Computed values

We ran r2SCAN on an O atom (bonded to 1 In, 1 Ga and 1 Zn; 2.75 Å from the defect) at an O vacancy (charge 0; the missing O was bonded to 2 In, 1 Ga and 1 Zn; nearest metals Zn at 1.7 Å, Ga at 1.7 Å, In at 2.4 Å, In at 2.4 Å and Ga at 3.3 Å) in amorphous phase of In-Ga-Zn-O with 4:1:1 cation stoichiometry (remark: such values missed their lab check; a learned potential made the glass) and found that its ¹⁷O QCC (C_Q) is 5.75 MHz and its electric-field-gradient (EFG) asymmetry η is 0.37.

When an O atom (bonded to 3 Ga and 1 Zn at 1.86 to 2.17 Å) in amorphous Ga-Zn oxide (Ga:Zn = 2:1) (defect-free, quenched sample 6) is calculated with LAK on r2SCAN geometries (remark: such values missed their lab check; a learned potential made the glass), the ¹⁷O QCC (C_Q) is -1.81 MHz.

When an O atom (bonded to 2 In and 2 Zn; 3.12 Å from the defect) at an O vacancy holding one H (charge -1; as H on metal; the missing O was bonded to 3 In; nearest metals In at 1.8 Å, In at 2.0 Å, In at 3.0 Å, In at 3.5 Å and Zn at 3.5 Å) in amorphous oxide of In and Zn in the atomic ratio 2:1 is calculated with HSE06 on r2SCAN geometries (remark: such values missed their lab check; a learned potential made the glass; it may ionize in a larger cell; metals trap two of the electrons, and in HSE06 such forms are almost never as stable as charge +1; includes a lasting rearrangement of the glass), the ¹⁷O QCC (C_Q) is 2.31 MHz.

We ran LAK on r2SCAN geometries on an O atom (bonded to 2 In and 1 Ga; 2.26 Å from the defect) at an O vacancy holding one H (charge -1; as H on metal; the missing O was bonded to 3 In; nearest metals In at 1.7 Å, In at 1.8 Å, In at 2.2 Å, Zn at 3.1 Å and In at 3.2 Å) in a-InGaZnO$_4$ (remark: such values missed their lab check; a learned potential made the glass; it may ionize in a larger cell; metals trap two of the electrons, and in HSE06 such forms are almost never as stable as charge +1) and found that its ¹⁷O QCC (C_Q) is 6.35 MHz.

When an O atom (bonded to 3 In at 2.10 to 2.16 Å) in amorphous phase of In-Ga-Zn-O with 3:1:1 cation stoichiometry (defect-free quenched configuration #8) is calculated with r2SCAN with semicore states (remark: such values missed their lab check; a learned potential made the glass), the ¹⁷O QCC (C_Q) is 4.79 MHz.

When an O atom (bonded to 1 In and 2 Ga; 3.36 Å from the defect) at an O vacancy with two H 4.2 and 7.2 Å away (charge +2; as one H on metal and a hydroxyl; the missing O was bonded to 3 Ga; the metals nearest to the vacant site are Ga at 1.9 Å, Ga at 2.2 Å, Ga at 2.3 Å, Ga at 3.0 Å and Ga at 3.0 Å) in amorphous oxide of In and Ga in the atomic ratio 1:5 is calculated with r2SCAN (remark: such values missed their lab check; a learned potential made the glass), the ¹⁷O QCC (C_Q) is 5.07 MHz and the electric-field-gradient (EFG) asymmetry η is 0.31.

We ran LAK on r2SCAN geometries on an O atom (of a hydroxyl; neighbours Ga at 2.04 Å (which has 6 O), In at 2.32 Å (5 O), In at 2.39 Å (6 O); H at 0.971 Å; 0.97 Å from the defect) at interstitial H (charge +1; as a hydroxyl; nearest metals Ga at 2.4 Å, In at 2.6 Å, Ga at 2.9 Å, In at 2.9 Å and In at 3.1 Å) in amorphous oxide of In and Ga in the atomic ratio 2:1 (remark: such values missed their lab check; a learned potential made the glass) and found that its ¹⁷O QCC (C_Q) is -6.71 MHz and its electric-field-gradient (EFG) asymmetry η is 0.51.

We ran r2SCAN on an O atom (bonded to 3 In and 1 Ga; 2.67 Å from the defect) at an O vacancy holding one H (charge +1; as H on metal; the missing O was bonded to 2 In and 2 Ga; nearest metals Ga at 1.9 Å, In at 2.3 Å, Ga at 2.5 Å, In at 2.8 Å and Ga at 3.6 Å) in amorphous phase of In-Ga-Zn-O with 2:3:1 cation stoichiometry (remark: such values missed their lab check; a learned potential made the glass) and found that its ¹⁷O QCC (C_Q) is -1.67 MHz and its electric-field-gradient (EFG) asymmetry η is 0.72.

We ran HSE06 on r2SCAN geometries on an O atom (bonded to 4 In; 3.34 Å from the defect) at interstitial H (charge -1; as a hydroxyl; nearest metals In at 2.4 Å, In at 2.5 Å, In at 2.7 Å, In at 2.9 Å and In at 2.9 Å) in a-In$_2$O$_3$ (remark: such values missed their lab check; a learned potential made the glass; it may ionize in a larger cell; metals trap two of the electrons, and in HSE06 such forms are almost never as stable as charge +1; includes a lasting rearrangement of the glass) and found that its ¹⁷O QCC (C_Q) is 1.91 MHz.

We ran r2SCAN on an O atom (of a hydroxyl; neighbours Ga at 1.92 Å (which has 5 O), Zn at 2.17 Å (5 O), Zn at 2.31 Å (5 O); H at 0.984 Å; 0.98 Å from the defect) at interstitial H (charge -1; as a hydroxyl; nearest metals Ga at 2.5 Å, Zn at 2.5 Å, Ga at 2.5 Å, Ga at 2.5 Å and Ga at 2.7 Å) in amorphous phase of In-Ga-Zn-O with 1:4:1 cation stoichiometry (remark: such values missed their lab check; a learned potential made the glass; metals trap two of the electrons, and in HSE06 such forms are almost never as stable as charge +1; includes a lasting rearrangement of the glass) and found that its ¹⁷O QCC (C_Q) is -3.73 MHz and its electric-field-gradient (EFG) asymmetry η is 0.76.

We ran LAK on r2SCAN geometries on an O atom (bonded to 1 Ga and 3 Zn; 3.06 Å from the defect) at interstitial H (charge -1; as H on metal; nearest metals Zn at 1.6 Å, Ga at 2.9 Å, Zn at 3.0 Å, Zn at 3.2 Å and Ga at 3.4 Å) in amorphous oxide of Ga and Zn in the atomic ratio 1:2 (remark: such values missed their lab check; a learned potential made the glass; usually not the lowest form at this charge) and found that its ¹⁷O QCC (C_Q) is 1.49 MHz.

We ran LAK on r2SCAN geometries on an O atom (bonded to 2 In and 2 Zn at 1.97 to 2.25 Å) (the lower in coupling of 2 such) in amorphous In-Zn oxide (In:Zn = 1:2) (defect-free, quenched sample 4) (remark: such values missed their lab check; a learned potential made the glass) and found that its ¹⁷O QCC (C_Q) is -3.07 MHz.

When an O atom (bonded to 4 In; 2.97 Å from the defect) at interstitial H (charge -1; as a hydroxyl; nearest metals In at 2.5 Å, In at 2.5 Å, Ga at 2.5 Å, Ga at 2.6 Å and In at 2.6 Å) in amorphous oxide of In and Ga in the atomic ratio 1:2 is calculated with LAK on r2SCAN geometries (remark: such values missed their lab check; a learned potential made the glass; metals trap two of the electrons, and in HSE06 such forms are almost never as stable as charge +1), the ¹⁷O QCC (C_Q) is -2.86 MHz.

When an O atom (bonded to 3 In; 2.87 Å from the defect) at an O vacancy (charge +2; the missing O was bonded to 3 In and 1 Ga; nearest metals In at 2.4 Å, In at 2.5 Å, Ga at 2.6 Å, In at 2.8 Å and Zn at 3.4 Å) in amorphous phase of In-Ga-Zn-O with 5:1:6 cation stoichiometry is calculated with HSE06 on r2SCAN geometries (remark: such values missed their lab check; a learned potential made the glass), the ¹⁷O QCC (C_Q) is -5.26 MHz.

When an O atom (bonded to 2 Ga and 2 Zn; 2.97 Å from the defect) at an O vacancy (charge 0; the missing O was bonded to 2 Ga and 1 Zn; nearest metals Ga at 1.5 Å, Ga at 1.5 Å, Zn at 2.1 Å, Zn at 3.0 Å and Zn at 3.4 Å) in amorphous oxide of Ga and Zn in the atomic ratio 1:5 is calculated with LAK on r2SCAN geometries (remark: such values missed their lab check; a learned potential made the glass; the sign means little, as η is near 1), the ¹⁷O QCC (C_Q) is -2.61 MHz.

We ran r2SCAN with semicore states on an O atom (bonded to 4 Zn at 1.94 to 2.00 Å) (the 2nd highest in coupling of 3 such) in amorphous In-Zn oxide (In:Zn = 1:5) (defect-free, quenched sample 3) (remark: such values missed their lab check; a learned potential made the glass; the sign means little, as η is near 1) and found that its ¹⁷O QCC (C_Q) is 1.57 MHz.

We ran r2SCAN on an O atom (bonded to 3 In and 1 Zn; 3.69 Å from the defect) at an O vacancy with one H 3.6 Å away (charge -1; as H on metal; the missing O was bonded to 3 In and 1 Zn; the metals nearest to the vacant site are In at 1.7 Å, In at 2.0 Å, In at 2.3 Å, In at 3.5 Å and In at 3.9 Å) in amorphous phase of In-Ga-Zn-O with 10:1:1 cation stoichiometry (remark: such values missed their lab check; a learned potential made the glass; it may ionize in a larger cell; metals trap two of the electrons, and in HSE06 such forms are almost never as stable as charge +1) and found that its ¹⁷O QCC (C_Q) is 1.45 MHz and its electric-field-gradient (EFG) asymmetry η is 0.85.

When an O atom (bonded to 2 In and 2 Zn; 3.61 Å from the defect) at an O vacancy holding two H (charge +2; as one H on metal and a hydroxyl; the missing O was bonded to 3 In and 1 Zn; nearest metals Zn at 1.8 Å, In at 2.2 Å, In at 2.3 Å, In at 2.8 Å and In at 3.0 Å) in amorphous oxide of In and Zn in the atomic ratio 1:1 is calculated with LAK on r2SCAN geometries (remark: such values missed their lab check; a learned potential made the glass), the ¹⁷O QCC (C_Q) is 1.66 MHz.

When an O atom (bonded to 4 Zn; 3.51 Å from the defect) at an O vacancy holding one H (charge -1; as H on metal; the missing O was bonded to 1 In and 3 Zn; nearest metals In at 1.5 Å, Zn at 1.8 Å, Zn at 1.9 Å, Zn at 2.2 Å and In at 3.3 Å) in amorphous oxide of In and Zn in the atomic ratio 1:3 is calculated with HSE06 on r2SCAN geometries (remark: such values missed their lab check; a learned potential made the glass; it may ionize in a larger cell; metals trap two of the electrons, and in HSE06 such forms are almost never as stable as charge +1), the ¹⁷O QCC (C_Q) is 1.20 MHz.

We ran LAK on r2SCAN geometries on an O atom (of a hydroxyl; neighbours Ga at 2.08 Å (which has 6 O), In at 2.14 Å (5 O), Ga at 2.16 Å (5 O); H at 0.992 Å; 0.99 Å from the defect) at interstitial H (charge +1; as a hydroxyl; nearest metals In at 2.6 Å, Ga at 2.6 Å, Ga at 2.7 Å, In at 2.9 Å and In at 2.9 Å) in amorphous oxide of In and Ga in the atomic ratio 3:1 (remark: such values missed their lab check; a learned potential made the glass) and found that its ¹⁷O QCC (C_Q) is -5.11 MHz and its electric-field-gradient (EFG) asymmetry η is 0.39.

We ran LAK on r2SCAN geometries on an O atom (bonded to 2 In and 1 Ga at 1.80 to 2.17 Å) in amorphous In-Ga oxide (In:Ga = 1:1) (defect-free, quenched sample 5) (remark: such values missed their lab check; a learned potential made the glass) and found that its ¹⁷O QCC (C_Q) is 3.90 MHz.

When an O atom (bonded to 3 Ga; 3.54 Å from the defect) at interstitial H (charge -1; as a hydroxyl; nearest metals Ga at 2.3 Å, Ga at 2.4 Å, Ga at 2.4 Å, Zn at 2.7 Å and Ga at 3.1 Å) in amorphous oxide of Ga and Zn in the atomic ratio 5:1 is calculated with LAK on r2SCAN geometries (remark: such values missed their lab check; a learned potential made the glass; metals trap two of the electrons; includes a lasting rearrangement of the glass), the ¹⁷O QCC (C_Q) is 4.16 MHz.

When an O atom (bonded to 1 In, 2 Ga and 1 Zn at 1.89 to 2.16 Å) in amorphous phase of In-Ga-Zn-O with 1:2:1 cation stoichiometry (defect-free quenched configuration #6) is calculated with r2SCAN with semicore states (remark: such values missed their lab check; a learned potential made the glass), the ¹⁷O QCC (C_Q) is -2.66 MHz.

When an O atom (bonded to 3 Ga; 3.70 Å from the defect) at interstitial H (charge -1; as a hydroxyl; nearest metals Ga at 2.4 Å, Ga at 2.4 Å, Ga at 2.9 Å, Ga at 3.3 Å and Ga at 3.4 Å) in a-Ga$_2$O$_3$ is calculated with r2SCAN (remark: such values missed their lab check; a learned potential made the glass; metals trap two of the electrons; includes a lasting rearrangement of the glass), the ¹⁷O QCC (C_Q) is 5.96 MHz and the electric-field-gradient (EFG) asymmetry η is 0.50.

When an O atom (bonded to 2 In, 1 Ga and 1 Zn; 3.66 Å from the defect) at interstitial H (charge -1; as H on metal; nearest metals Zn at 1.7 Å, Zn at 1.9 Å, Zn at 2.5 Å, Zn at 2.8 Å and Zn at 3.1 Å) in amorphous phase of In-Ga-Zn-O with 2:1:3 cation stoichiometry is calculated with r2SCAN (remark: such values missed their lab check; a learned potential made the glass; usually not the lowest form at this charge; includes a lasting rearrangement of the glass), the ¹⁷O QCC (C_Q) is -1.56 MHz and the electric-field-gradient (EFG) asymmetry η is 0.85.

When an O atom (bonded to 3 In; 3.09 Å from the defect) at interstitial H (charge -1; as H on metal; nearest metals In at 1.9 Å, In at 1.9 Å, In at 2.3 Å, In at 3.0 Å and Zn at 3.6 Å) in amorphous In-Zn oxide (In:Zn = 5:1) is calculated with LAK on r2SCAN geometries (remark: such values missed their lab check; a learned potential made the glass; usually not the lowest form at this charge), the ¹⁷O QCC (C_Q) is 5.36 MHz.

We ran HSE06 on r2SCAN geometries on an O atom (bonded to 1 In, 1 Ga and 2 Zn; 2.58 Å from the defect) at an O vacancy holding one H (charge -1; as H on metal; the missing O was bonded to 1 In, 1 Ga and 1 Zn; nearest metals Ga at 1.8 Å, Zn at 1.9 Å, Zn at 2.5 Å, In at 2.7 Å and Ga at 3.6 Å) in amorphous phase of In-Ga-Zn-O with 2:1:2 cation stoichiometry (remark: such values missed their lab check; a learned potential made the glass; it may ionize in a larger cell; metals trap two of the electrons, and in HSE06 such forms are almost never as stable as charge +1) and found that its ¹⁷O QCC (C_Q) is -3.81 MHz.

When an O atom (bonded to 2 In and 2 Ga; to 1 In and 2 Ga without the defect; 2.56 Å from the defect) at an O vacancy holding one H (charge -1; as H on metal; the missing O was bonded to 1 In, 1 Ga and 1 Zn; nearest metals In at 1.9 Å, Ga at 2.0 Å, Zn at 2.4 Å, In at 2.5 Å and Ga at 3.0 Å) in amorphous phase of In-Ga-Zn-O with 3:2:1 cation stoichiometry is calculated with LAK on r2SCAN geometries (remark: such values missed their lab check; a learned potential made the glass; it may ionize in a larger cell; metals trap two of the electrons, and in HSE06 such forms are almost never as stable as charge +1; includes a lasting rearrangement of the glass), the ¹⁷O QCC (C_Q) is 1.52 MHz.

We ran r2SCAN with semicore states on an O atom (bonded to 2 In, 1 Ga and 1 Zn at 1.88 to 2.57 Å) in amorphous phase of In-Ga-Zn-O with 5:1:3 cation stoichiometry (defect-free quenched configuration #5) (remark: such values missed their lab check; a learned potential made the glass) and found that its ¹⁷O QCC (C_Q) is 3.78 MHz.